Calculated properties

| compound | case | functional | remark | result |
|---|---|---|---|---|
| (101) surface of α-cristobalite SiO2 with 4.9 Q³ silanols/nm² | band of the Si-O stretch of O bonded to Si and Zn (mixed with the Zn-O stretch of O bonded to Si and Zn; one mode per cell) at the reacting site before the step Zn-O-H* + Hf(NMe2)4 → Zn-O-Hf(NMe2)3* + HNMe2 (earlier: ZnMe2 binds at O-H and loses Me as CH4, then H2O replaces the grafted group's Me with OH, releasing CH4), simulation cell of 1.6 nm² | DFT (PBEsol) | such values missed their lab check in r2SCAN+rVV10 | vibrational frequency in the harmonic approximation 1055 cm^-1 |
| (0001) surface of β-Si3N4 bearing 6.0 NH2 and 6.0 NH per square nanometer | band of the bend of NH bonded to two Si (the lower in wavenumber of 2 such; one mode per cell) at the reacting site before the step N-H* + N-Hf(NH2)3* → (N)2Hf(NH2)2* + NH3 (earlier: HfCl4 binds at N-H and loses Cl as HCl, then NH3 replaces the grafted group's Cl with NH2, releasing HCl (three times)), simulation cell of 1.5 nm² | r2SCAN+rVV10 | such values missed their lab check in r2SCAN+rVV10 | vibrational frequency in the harmonic approximation 1187 cm^-1; harmonic vibrational frequency upon H-to-D isotopic substitution 1015 cm^-1 |
| clean silicon (100) surface with p(2×2) dimer buckling | band of the Mo-O stretch of O bonded to Mo and Si (one mode per cell) at the reacting site after the step MoO2Cl2 → MoO2Cl* + Cl*, simulation cell of 1.2 nm² | DFT (PBEsol) | the product may have lower forms | vibrational frequency in the harmonic approximation 609 cm^-1 |